Computed values

| crystal | symmetry | method | result |
|---|---|---|---|
| Ru2ZrLu | Fm-3m | PET-OMAD-S (machine-learned potential) | shear modulus (Hill average) 67.66 GPa; Young's modulus (Hill average) 177.9 GPa; highest zone-centre vibration of the computed cell 179.9 cm⁻¹; energy of mixing from LuRu and ZrRu in the Pm-3m structure -18.57 meV/atom; Poisson's ratio (Hill average) 0.315; longitudinal speed of sound in a polycrystal 4.704 km/s |
| Zn3CdSeS2Te | Cm | GGA-PBEsol | shear modulus (Hill average) 23.13 GPa; Young's modulus (Hill average) 61.37 GPa; highest zone-centre vibration of the computed cell 284.9 cm⁻¹; energy of mixing from CdZn3S3Te and CdZn3Se3Te in the Cm structure 5.347 meV/atom; Poisson's ratio (Hill average) 0.327; longitudinal speed of sound in a polycrystal 4.179 km/s |
| Hf3ZrRu4Sb4 | P-43m | PET-MAD-S 1.6 (machine-learned potential) | shear modulus (Hill average) 36.17 GPa; Young's modulus (Hill average) 98.61 GPa; highest zone-centre vibration of the computed cell 179.3 cm⁻¹; energy of mixing from HfRuSb and ZrRuSb in the F-43m structure 1.059 meV/atom; Poisson's ratio (Hill average) 0.363; longitudinal speed of sound in a polycrystal 4.088 km/s |
| Ga3AgAs2S2 | P-4m2 | BLYP | shear modulus (Hill average) 27.39 GPa; Young's modulus (Hill average) 69.28 GPa; elastic constant C11 94.26 GPa; elastic constant C12 17.46 GPa; elastic constant C13 35.79 GPa; elastic constant C33 74.69 GPa |
| Y4Te3S4 | C2/m | GGA-PBEsol | shear modulus (Hill average) 26.40 GPa; Young's modulus (Hill average) 68.34 GPa; Poisson's ratio (Hill average) 0.294; longitudinal speed of sound in a polycrystal 4.298 km/s; transverse speed of sound in a polycrystal 2.320 km/s |
| CaMg2PAs | P3m1 | PET-OMAD-S (machine-learned potential) | shear modulus (Hill average) 37.86 GPa; Young's modulus (Hill average) 91.79 GPa; elastic constant C11 106.9 GPa; elastic constant C12 36.13 GPa; elastic constant C13 27.69 GPa; elastic constant C33 85.89 GPa |
| Rb4ClBr3 | Pm-3m | PET-MAD-S 1.6 (machine-learned potential) | shear modulus (Hill average) 7.94 GPa; Young's modulus (Hill average) 19.85 GPa; elastic constant C11 33.99 GPa; elastic constant C12 2.80 GPa; elastic constant C44 4.87 GPa; Poisson's ratio (Hill average) 0.249 |
| Sr2TeH2 | I4/mmm | PET-MAD-S 1.6 (machine-learned potential) | shear modulus (Hill average) 26.44 GPa; Young's modulus (Hill average) 64.13 GPa; elastic constant C11 98.56 GPa; elastic constant C12 7.49 GPa; elastic constant C13 17.87 GPa; elastic constant C33 57.63 GPa |
| La4Mg6CaBa | I4/mmm | PET-OMat-S (machine-learned potential) | shear modulus (Hill average) 15.58 GPa; Young's modulus (Hill average) 39.32 GPa; highest zone-centre vibration of the computed cell 193.6 cm⁻¹; energy of mixing from BaMg3La2 and CaMg3La2 in the P4/mmm structure 4.170 meV/atom; Poisson's ratio (Hill average) 0.262; longitudinal speed of sound in a polycrystal 3.610 km/s |
| Cd7S3Te4 | Imm2 | MACE-MPA-0 (machine-learned potential) | shear modulus (Hill average) 13.58 GPa; Young's modulus (Hill average) 36.47 GPa; Poisson's ratio (Hill average) 0.343; longitudinal speed of sound in a polycrystal 3.310 km/s; transverse speed of sound in a polycrystal 1.619 km/s; elastic Debye temperature 170.7 K |
| Al2PBi | I-42d | PET-MAD-S 1.6 (machine-learned potential) | shear modulus (Hill average) 33.63 GPa; Young's modulus (Hill average) 84.94 GPa; elastic constant C11 91.07 GPa; elastic constant C12 44.35 GPa; elastic constant C13 44.65 GPa; elastic constant C33 88.21 GPa |
| Hg2Cd3SSe4 | R3m | SevenNet-l3i5 (machine-learned potential) | shear modulus (Hill average) 13.62 GPa; Young's modulus (Hill average) 37.15 GPa; elastic constant C11 67.44 GPa; elastic constant C12 36.55 GPa; elastic constant C13 32.60 GPa; elastic constant C33 72.15 GPa |
| TiHfSi | P4/nmm | PET-OMat-S (machine-learned potential) | shear modulus (Hill average) 56.85 GPa; Young's modulus (Hill average) 149.3 GPa; energy relative to the P-62m structure 5.10 meV/atom; Poisson's ratio (Hill average) 0.313 |
| Zn3PbTeS3 | Pm | GGA-PBEsol | shear modulus (Hill average) 17.29 GPa; Young's modulus (Hill average) 46.68 GPa; highest zone-centre vibration of the computed cell 316.4 cm⁻¹; Poisson's ratio (Hill average) 0.350; longitudinal speed of sound in a polycrystal 3.692 km/s; transverse speed of sound in a polycrystal 1.773 km/s |
| ZnRu3V2 | P4/mmm | PET-MAD-S 1.6 (machine-learned potential) | shear modulus (Hill average) 88.60 GPa; Young's modulus (Hill average) 230.4 GPa; elastic constant C11 335.6 GPa; elastic constant C12 150.8 GPa; elastic constant C13 118.0 GPa; elastic constant C33 293.4 GPa |
| Ag2AuY3 | P-3m1 | PET-OMAD-S (machine-learned potential) | shear modulus (Hill average) 29.62 GPa; Young's modulus (Hill average) 78.54 GPa; elastic constant C11 118.8 GPa; elastic constant C12 56.96 GPa; elastic constant C13 50.48 GPa; elastic constant C33 123.4 GPa |
| IrRuTaMg | F-43m | r²SCAN | shear modulus (Hill average) 131.4 GPa; Young's modulus (Hill average) 332.1 GPa; elastic constant C11 407.7 GPa; elastic constant C12 147.3 GPa; elastic constant C44 132.2 GPa; Poisson's ratio (Hill average) 0.264 |
| ZrMg6S8 | Fm-3m | PET-OMAD-S+D3(BJ) (machine-learned potential) | shear modulus (Hill average) 52.87 GPa; Young's modulus (Hill average) 129.3 GPa; elastic constant C11 152.4 GPa; elastic constant C12 40.40 GPa; elastic constant C44 50.87 GPa; Poisson's ratio (Hill average) 0.223 |
| Hg2Cd2STe3 | Pmm2 | GGA-PBEsol | shear modulus (Hill average) 13.81 GPa; Young's modulus (Hill average) 37.60 GPa; Poisson's ratio (Hill average) 0.361; longitudinal speed of sound in a polycrystal 3.061 km/s; transverse speed of sound in a polycrystal 1.426 km/s; elastic Debye temperature 150.9 K |
| AuPt2Hf | I4/mmm | PET-MAD-S 1.6 (machine-learned potential) | shear modulus (Hill average) 78.19 GPa; Young's modulus (Hill average) 205.3 GPa; elastic constant C11 254.1 GPa; elastic constant C12 150.3 GPa; elastic constant C13 141.4 GPa; elastic constant C33 270.4 GPa |
| GaMo2C | R3m | PET-OMAD-S (machine-learned potential) | shear modulus (Hill average) 86.40 GPa; Young's modulus (Hill average) 223.3 GPa; elastic constant C11 257.2 GPa; elastic constant C12 94.44 GPa; elastic constant C13 164.2 GPa; elastic constant C33 294.1 GPa |
| AuCaAs | P6_3mc | PET-OMAD-S (machine-learned potential) | shear modulus (Hill average) 31.84 GPa; Young's modulus (Hill average) 81.74 GPa; elastic constant C11 150.8 GPa; elastic constant C12 76.90 GPa; elastic constant C13 28.74 GPa; elastic constant C33 67.05 GPa |
| AgScS2 | P-42_1m | PET-OMAD-S (machine-learned potential) | shear modulus (Hill average) 37.04 GPa; Young's modulus (Hill average) 95.62 GPa; elastic constant C11 122.1 GPa; elastic constant C12 53.17 GPa; elastic constant C13 58.71 GPa; elastic constant C33 101.9 GPa |
| Mg2SnNa2Te4 | C2/m | GGA-PBEsol | shear modulus (Hill average) 6.70 GPa; Young's modulus (Hill average) 18.15 GPa; Poisson's ratio (Hill average) 0.355; longitudinal speed of sound in a polycrystal 2.624 km/s; transverse speed of sound in a polycrystal 1.245 km/s |
| CdHgZn2S4 | Cm | Stillinger-Weber (force field) | shear modulus (Hill average) 29.37 GPa; Young's modulus (Hill average) 78.26 GPa; Poisson's ratio (Hill average) 0.332; longitudinal speed of sound in a polycrystal 4.681 km/s; transverse speed of sound in a polycrystal 2.347 km/s; elastic Debye temperature 278.6 K |
| BiAgSCl2 | Cmcm | PET-OMAD-S (machine-learned potential) | shear modulus (Hill average) 17.42 GPa; Young's modulus (Hill average) 46.40 GPa; Poisson's ratio (Hill average) 0.331; longitudinal speed of sound in a polycrystal 3.394 km/s; transverse speed of sound in a polycrystal 1.704 km/s; elastic Debye temperature 199.4 K |
| SnYAs2 | P4/mmm | GGA-PBEsol | shear modulus (Hill average) 35.37 GPa; Young's modulus (Hill average) 91.76 GPa; highest zone-centre vibration of the computed cell 206.6 cm⁻¹; Poisson's ratio (Hill average) 0.297; longitudinal speed of sound in a polycrystal 4.456 km/s; transverse speed of sound in a polycrystal 2.393 km/s |
| ThCaI6 | C2/m | PET-MAD-S 1.6+D3(BJ) (machine-learned potential) | shear modulus (Hill average) 7.80 GPa; Young's modulus (Hill average) 19.07 GPa; Poisson's ratio (Hill average) 0.222 |
| TaZrLaO6 | P4_2nm | SevenNet-l3i5 (machine-learned potential) | shear modulus (Hill average) 63.35 GPa; Young's modulus (Hill average) 169.5 GPa; elastic constant C11 213.5 GPa; elastic constant C12 152.4 GPa; elastic constant C13 126.1 GPa; elastic constant C33 358.8 GPa |
| Pb4GeTe5 | Immm | GGA-PBEsol | shear modulus (Hill average) 28.81 GPa; Young's modulus (Hill average) 71.51 GPa; Poisson's ratio (Hill average) 0.241; longitudinal speed of sound in a polycrystal 3.246 km/s; transverse speed of sound in a polycrystal 1.896 km/s |
| Zn3FeZr2 | R-3m | MACE-MPA-0 (machine-learned potential) | shear modulus (Hill average) 49.59 GPa; Young's modulus (Hill average) 129.0 GPa; elastic constant C11 168.1 GPa; elastic constant C12 93.05 GPa; elastic constant C13 68.83 GPa; elastic constant C33 175.9 GPa |
| CsTaOBrF3 | P1 | r²SCAN+D3(BJ) | shear modulus (Hill average) 6.76 GPa; Young's modulus (Hill average) 17.52 GPa; Poisson's ratio (Hill average) 0.295; longitudinal speed of sound in a polycrystal 2.189 km/s; transverse speed of sound in a polycrystal 1.180 km/s |